Within r2SCAN-D4//ωB97X-D3(BJ), the dissociation of an isolated GeHFCl molecule into GeFCl and H⁻ upon capture of a free electron (remark: not checked against measurements) is found to have a thermodynamic threshold (T = 0 K) of 0.61 eV.

AlN(10-10) slab, initially bare, with Cl surface coverage of 8.6 atoms per square nanometre (lateral cell area of 0.93 nm²) was studied in r2SCAN+rVV10 (remark: a rebuilt layer, which a real surface needn't reach), where its number of cleaved back bonds in the supercell equals 4.

Within ωB97M-V//PBE0-D3(BJ), the gas-phase reaction GeMe(NMe2)3 → GeMe(NMe2)2 + NMe2 (remark: not checked against measurements) is found to have a BDE at 298 K of 309.5 kJ/mol, a ΔG_rxn at 298 K and 1 bar of 248 kJ/mol, a ΔG_rxn at 500 K and 1 bar of 206 kJ/mol and a ΔG_rxn at 700 K and 1 bar of 163 kJ/mol.

The reaction [C5H9O2]* + HfCp(NMe2)3 → NMe2* + [C5H9O2]Hf(C5H5)(NMe2)2 (HfCp(NMe2)3 = (cyclopentadienyl)tris(dimethylamido)hafnium) at a full inhibitor layer of pivalic acid (bound by tBuCOOH + OH* → C5H9O2* + H2O; 2.8 per nm²), less one molecule per cell, on amorphous SiO2 with 4.1 OH per nm² (1.45 nm² cell, gas at 10 Pa) was studied in transition-state theory on HSE06-D3(BJ)//r2SCAN+rVV10 (remark: not checked against measurements; from a constrained structure, not a true saddle; one patch of a glass that a learned potential made; the slab has a lower form; with estimated vibrations), where its log10 of the first-order rate constant for reaction of the adsorbed species, in s⁻¹, at 250 °C equals -8.8.

the elementary step cyclo[CH₂CH₂CH₂CH₂CH₂]* → cyclo[CH₂CH₂CH₂CH₂CH]* + H* on the Cu(111) surface was studied in r2SCAN+rVV10//rev-vdW-DF2 (remark: the same calculation in rev-vdW-DF2 missed its lab check), where its ETS − EIS, with the adsorbed reactant as initial state equals 1.36 eV and its ETS relative to the gas-phase reactant equals 0.79 eV.

A vacancy of As next to a vacancy of Ga in zinc-blende GaAs (space group F-43m) (charge +1, spin 1/2, about Cs symmetry, nucleus: Ga with 4 As at 2.41 to 2.51 Å, 4.6 Å from the atom with the most spin, mean of 2 alike) was studied in r2SCAN on HSE06 geometries (remark: sensitive to the k-mesh), where its Voronoi spin population of the atom equals 0.000 electrons.

Within r2SCAN meta-GGA, Ru (space group P63/mmc) (under a constant hydrostatic tension of 2 GPa, in shear on (0001) along [1-100], other stresses relaxed, stress and strain counted from the hydrostatic state) is found to have a volumetric strain at a shear strain of 17.5% of 1.5 %.

Within HSE06 on r2SCAN geometries, an O atom (bonded to 3 In and 1 Zn at 1.94 to 2.22 Å) in amorphous oxide with a metal composition of In:Ga:Zn = 10:1:1 (no defects, quench #2) (remark: such values missed their lab check; a learned potential made the glass) is found to have a ¹⁷O NMR quadrupolar coupling parameter C_Q of -2.18 MHz.